Calculated properties

According to mBEEF, monoclinic V2WN (C2/m, monoclinic) has a mean density of states in a window of roughly ±0.2 eV centred on EF of 0.665 states/eV per atom and an average band velocity magnitude at EF of 3.944 10⁵ m/s.